formula  case  theory  remark  E_seg,min (from a substitutional site in bulk NiAl, negative if bound) [eV]
Σ5 (310)[001] symmetric tilt coincidence-site-lattice boundary in CsCl-type NiAl with S occupying the Al site  1 solute atom per 0.78 nm²  DFT (r2SCAN)  not checked against measurements  -1.66